Calculated properties

Crystal & Space group & Functional & Result \\
\hline
YMgTe2 & Amm2 & r²SCAN+rVV10 & E$_{form}$ -1.26 eV per atom \\
Li$_3$TlMg$_4$F$_{12}$ & Im-3, cubic & DFT (r2SCAN) & computed lowest direct bandgap 6.23 eV; computed band gap with SOC 5.69 eV \\
C10H16ClCuN4S2 & C2/c & r²SCAN+rVV10 & shortest H–C bond length 1.08 Å; shortest N–C bond length 1.35 Å; shortest C–S bond length 1.70 Å; shortest Cu–S bond length 2.19 Å; shortest Cu–Cl bond length 2.25 Å \\
FePt2Cu & P4/mmm & DFT (r2SCAN) & unscreened intraband plasma energy 6.68 eV; minimum Drude plasma frequency over polarization directions 5.77 eV; plasmonic quality factor −ε$_1$/ε$_2$ at 633 nm 0.26; solar absorptance of an opaque sample 33 %; VLT (10 nm film) 17 %; hyperbolic window width 0.00 eV \\